{"compound": "B3N2As", "space_group": "I-4m2", "system": "+1.5% uniaxial strain along [110]", "method": "DFT (r2SCAN)", "remark": "without LO-TO splitting", "highest Γ-point phonon frequency [cm-1]": 1000}
{"compound": "Mg2ScZn6", "space_group": "#191", "system": "same cell size and shape as Mg2TiZn6", "method": "DFT (PBEsol)", "ρab (phonon-limited, 300 K) [μΩ cm]": 19.10, "c-axis electron-phonon resistivity at 300 K [μΩ cm]": 15.65, "electron-phonon coupling parameter": 0.495, "electron mean free path λ (300 K) [nm]": 6.308}
{"compound": "IrAg7", "space_group": "#225", "system": "ε_biax = +1.5% in the (001) plane", "method": "hybrid DFT (HSE06)", "electronic density of states near the Fermi level (within about 0.2 eV) [states/eV per atom]": 0.304, "strain-induced change in total energy [meV atom⁻¹]": 1.877, "mean biaxial stress (tension positive) [GPa]": 1.182}
{"compound": "SrLiSF", "space_group": "#129", "method": "BEEF-vdW", "remark": "without LO-TO splitting", "highest Γ-point phonon frequency [cm-1]": 465}